When Rb2TlNpO6 in I4/mmm, #139 is calculated with hybrid DFT (HSE06), the calculated smallest direct gap is 3.04 eV, the calculated band gap in the presence of spin-orbit coupling is 2.60 eV and the calculated direct band gap with SOC is 2.67 eV. When YSbO4 in P-1, #2 is calculated with DFT (r2SCAN), the bulk modulus is 160 GPa.